| Compound | Symmetry | Theory | Remark | Result |
|---|---|---|---|---|
| C10H2I2O2S2 | P21/c, #14 | r2SCAN+rVV10 shifted to the HSE06 gap | - | calculated excess of the optical onset over the energy gap 0.10 eV; photon energy hν at the 10 per micron onset of direct absorption 2.08 eV; α_direct at λ = 589 nm 11 per μm; ideal PCE at 0.5 μm absorber thickness (direct transitions only) 24.6 % |
| WPd2Au | P4/mmm, #123 | r2SCAN | - | intraband plasma frequency 6.40 eV; Fermi-surface rms average of v_F 7.11 ×10⁵ m/s; ρλ 9.38 ×10⁻¹⁶ Ω m²; min. plasma freq. 5.24 eV; ħω_p (max) 6.90 eV; best-axis ρλ 8.21 ×10⁻¹⁶ Ω m² |
| Ti6Fe5Ru | Immm, #71 | r2SCAN | - | L* 81; a* value 0.00; colour coordinate b* -2; C* value in CIELAB color space 2 |
| Hf3NbZn2 | P4/mmm, #123 | r2SCAN | - | abs. cross section per particle volume (small sphere in water, 400–700 nm) 13 μm²/μm³; abs. cross section per particle volume (small sphere in water, 700–1350 nm) 6.0 μm²/μm³ |
| IrPdGe2 | Pmc21, #26 | r2SCAN | metallic, and in good metals electrons carry most of the heat | κ_el at 300 K from the Wiedemann–Franz relation 30 W m-1 K-1; B/G 2.07; longitudinal sound velocity v_L 4.78 km/s; shear sound velocity 2.59 km/s; Debye velocity 2.89 km/s; Debye temperature θ_D 343 K; minimum phonon thermal conductivity 0.88 W m-1 K-1 |
| NaBa4Pu3O12 | C2/m | r2SCAN | - | magnetic moment 0.00 Bohr magnetons per atom |
| C7H20Cl3CoN4O5 | Pc, #7 | r2SCAN+rVV10 | - | V/N 8.7 Å3/atom |
| Na2UZr2S6 | C2/m, #12 | r2SCAN | - | distance between the nearest zirconium and sulfur atoms 2.61 Å; distance between the nearest uranium and sulfur atoms 2.75 Å; distance between the nearest sodium and sulfur atoms 2.82 Å |
| SrLa2Si6 | P6/mmm | r2SCAN | - | minimum Si–Si interatomic distance 2.35 Å; distance between the nearest lanthanum and silicon atoms 3.27 Å; distance between the nearest strontium and silicon atoms 3.28 Å |
| NbVWMo3 | P21/m, #11 | r2SCAN | - | avg. Bader charge (Nb) 0.34 e; avg. Bader charge (V) 0.61 e; avg. Bader charge (W) -0.29 e; avg. Bader charge (Mo) -0.22 e |
| SrGa2 | Imma | r2SCAN | - | unscreened Drude plasma frequency ħω_p 2.68 eV; smallest principal value of unscreened ħω_p 2.29 eV; lowest plasmon frequency 12.42 eV; percentage of solar radiation absorbed by an opaque slab 43 %; visible transmittance T_vis at a film thickness of 10 nm 13 %; hyperbolic bandwidth 0.00 eV |
| Th2RhB10 | Pbam, #55 | r2SCAN | - | electric field gradient V_zz at Th 7.42 ×10²¹ V/m²; Th quadrupolar asymmetry parameter η_Q 0.22; unsigned quadrupole coupling constant (QCC) of Th 558 MHz; max. NQR freq. (Th) 166 MHz; electric field gradient V_zz at Rh 1.58 ×10²¹ V/m²; Rh quadrupolar asymmetry parameter η_Q 0.98 |
| Mg2PdPt3Si4 | P-4m2, #115 | r2SCAN | - | unsigned quadrupole coupling constant (QCC) of Pd 39.9 MHz; max. NQR freq. (Pd) 12.0 MHz |
| tetragonal Na3PS4 | P-421c | r2SCAN + SOC | - | spin splitting ΔE_VB 0.00 meV; conduction-band spin splitting 0.00 meV |
| PrNiP | P63/mmc, #194 | r2SCAN | - | avg. Bader charge (Pr) 1.60 e; avg. Bader charge (Ni) -0.38 e; avg. Bader charge (P) -1.22 e |
| Na3HfF7 | Cm, #8 | r2SCAN + SOC | - | spin splitting ΔE_VB 0.00 meV; conduction-band spin splitting 0.00 meV |